formula & symmetry & system & method & result \\
\hline
VFeCu4 & Cmmm & - & PBEsol+DMFT & largest screened d-shell local moment in the paramagnetic phase 0.451 Bohr magnetons; highest instantaneous on-site magnetic moment of the d electrons 1.971 Bohr magnetons; quasiparticle mass enhancement factor m*/mb 1.411 \\
Sn4SiCGe4 & P1 & ε_biax = -0.5% in the (001) plane & optPBE-vdW & E_strained − E_unstrained 0.509 meV/atom; average in-plane stress (tensile positive) -0.587 GPa \\
SrTaNO2 & Pmc21 & -1% uniaxial strain along [010] & DFT (PBEsol) & strong-absorption edge at α = 10 × 10⁴ cm⁻¹ 2.596 eV; optical reflectivity at a wavelength of 589 nm 23.96 %; real part of the complex refractive index at 589 nm 2.873; optical constant k at λ = 589 nm 0.338; real part of the complex refractive index at 193 nm 1.694; optical constant k at λ = 193 nm 1.202 \\
InTe & Pm-3m & pressure: 6 GPa & HSE06 hybrid DFT & density of electronic states g(E) within roughly 0.2 eV on either side of the Fermi level 0.416 states/eV per atom; avg. Fermi velocity vF 10.39 10⁵ m/s \\